{"compound": "ordered W0.5Mo0.5Si2", "space_group": "#3", "method": "PBEsol", "remark": "doubtful", "shear modulus (VRH average) [GPa]": 159.4, "Hill-averaged Young's modulus [GPa]": 388.0, "polycrystalline Poisson's ratio ν (Hill average)": 0.217, "polycrystalline longitudinal sound velocity [km/s]": 7.348, "transverse wave speed cT in a polycrystalline solid [km/s]": 4.417, "Debye temperature (elastic) [K]": 614.1}
{"compound": "TaNbS5", "space_group": "#31", "method": "MACE-MPA-0+D3(BJ) (machine-learned potential)", "remark": "doubtful: it relaxed to a cell whose proportions differ from the given one's by over 8%", "shear modulus (VRH average) [GPa]": 7.64, "Hill-averaged Young's modulus [GPa]": 20.70}